r2SCAN, against HSE06's band edges predicts that a H interstitial in orthorhombic indium(I) iodide (InI) [No. 63] has a defect donor level below the conduction band edge of 0.67 eV, an energy of the defect's acceptor level (E_VBM = 0) of 1.03 eV, an ionization energy of the deepest defect level, measured from the nearer band edge of 0.67 eV and a ΔE_form(H_i, q = +1) at the VBM of 0.79 eV.
r2SCAN+rVV10, against HSE06's band edges predicts that a H interstitial in cubic aluminum antimonide (AlSb) [No. 216] has a defect donor level below the conduction band edge of 1.16 eV, an energy of the defect's acceptor level (E_VBM = 0) of 0.60 eV, an ionization energy of the deepest defect level, measured from the nearer band edge of 0.60 eV and a ΔE_form(H_i, q = +1) at the VBM of 1.33 eV.
r2SCAN, against HSE06's band edges gives a H interstitial in tetragonal AgZn2GaTe4 [No. 121] a defect donor level below the conduction band edge of 0.73 eV, an energy of the defect's acceptor level (E_VBM = 0) of 0.93 eV, an ionization energy of the deepest defect level, measured from the nearer band edge of 0.73 eV and a ΔE_form(H_i, q = +1) at the VBM of 1.09 eV.
r2SCAN+rVV10, against HSE06's band edges predicts that a Na-on-Cd substitution in orthorhombic Cs4MgCd5Te8 [No. 23] has a defect donor level below the conduction band edge of 2.05 eV, a depth of the impurity acceptor level above the top of the valence band of 0.59 eV and an ionization energy of the deepest defect level, measured from the nearer band edge of 0.59 eV.
r2SCAN, against HSE06's band edges predicts that a H interstitial in monoclinic CuHgBe2InTe5 [No. 5] has a defect donor level below the conduction band edge of 1.15 eV, an energy of the defect's acceptor level (E_VBM = 0) of 0.51 eV, an ionization energy of the deepest defect level, measured from the nearer band edge of 0.51 eV and a ΔE_form(H_i, q = +1) at the VBM of 1.27 eV.
r2SCAN, against HSE06's band edges gives a Li-on-Mg substitution in cubic Mg3HgS4 [No. 215] a defect donor level below the conduction band edge of 2.10 eV, an ionization energy of the deepest defect level, measured from the nearer band edge of 0.88 eV and a depth of the impurity acceptor level above the top of the valence band of 0.88 eV.
r2SCAN+rVV10, against HSE06's band edges predicts that interstitial H in CdZnBe2Te4 [I-4] has a defect donor level below the conduction band edge of 1.79 eV, an energy of the defect's acceptor level (E_VBM = 0) of 1.00 eV, an ionization energy of the deepest defect level, measured from the nearer band edge of 1.00 eV and a ΔE_form(H_i, q = +1) at the VBM of 1.20 eV.
r2SCAN, against HSE06's band edges predicts that a H interstitial in monoclinic Ag2Al2TeS3 [No. 5] has a defect donor level below the conduction band edge of 1.01 eV, an ionization energy of the deepest defect level, measured from the nearer band edge of 1.01 eV, an energy of the defect's acceptor level (E_VBM = 0) of 1.59 eV and a ΔE_form(H_i, q = +1) at the VBM of 0.26 eV.